Simulation summary

BaGeP2S6 (P21) by r2SCAN, for one domain at 0 K -> size of the longitudinal piezoelectric coefficient d along c 0.0 pC/N
NaBa4Bi3O12 (Im-3m) by r²SCAN -> magnetic moment 0.0 μB per atom